{"compound": "MgZnCl4", "space_group": "#12", "system": "sheet, 1 layer", "method": "DFT (LDA)", "EA [eV]": 3.76}
{"compound": "CaCdBr4", "space_group": "P2/m", "system": "sheet, 2 layers", "method": "DFT (LDA)", "EA [eV]": 4.49}
{"compound": "GaAlAsSb", "space_group": "R3m", "system": "(11-20) surface, 10.5 Å film", "method": "PBEsol+D3(BJ)", "EA [eV]": 4.37}
{"compound": "Si2CN4 (100)", "space_group": "#41", "system": "11.0 Å film", "method": "DFT (PBEsol)", "EA [eV]": 2.90}
{"compound": "lead(II) selenide (PbSe)", "system": "(001) film, about 9 Å thick", "method": "HSE06@PBE", "EA [eV]": 3.50}
{"compound": "SiGe (010)", "space_group": "#8", "system": "7.9 Å film, hydrogen-capped", "method": "HSEsol", "EA [eV]": 3.27}
{"compound": "Zn2AsBr (11-20)", "space_group": "#160", "system": "4.0 Å film", "method": "hybrid DFT (HSE06)", "EA [eV]": 2.91}
{"compound": "rock-salt strontium sulphide (001)", "system": "14.8 Å film", "method": "DFT (PBEsol)", "EA [eV]": 2.29}